r2SCAN predicts that cubic ZnV4S8 [F-43m, #216] has an E_f of -1.14 eV/atom. r2SCAN predicts that Cr2MnGe [I-4m2] has an E_f of -0.04 eV/atom. r2SCAN predicts that orthorhombic LaHfFe2 [Pmmn, #59] has an E_f of 0.16 eV/atom. r2SCAN gives In2GeO2 [C2/m] an E_f of -1.23 eV/atom. r²SCAN+rVV10 predicts that monoclinic CuAlSn2O6 [C2/m, #12] has an E_f of -2.03 eV/atom. r²SCANh gives cubic ZrTiF6 [Fm-3m, #225] an E_f of -3.80 eV/atom. r²SCAN+rVV10 gives rhombohedral NbAl2C3 [R-3m, #166] an E_f of -0.10 eV/atom. r2SCAN predicts that orthorhombic Sc4B3Bi [Cmme, #67] has an E_f of -0.70 eV/atom. r2SCAN gives monoclinic CsNa2YBi2 [P2/c, #13] an E_f of -0.72 eV/atom. Measurements on WO2 (P21/c) find a formation enthalpy of -589.9 kJ/mol (298 K). r²SCAN+rVV10 predicts that monoclinic WO2 has an E_f of -2.14 eV/atom. r2SCAN gives orthorhombic CaZrAs [Cmme, #67] an E_f of -0.65 eV/atom. r2SCAN gives monoclinic Sr2NbN3 [C2/c, #15] (spin-unpolarized) an E_f of -1.29 eV/atom.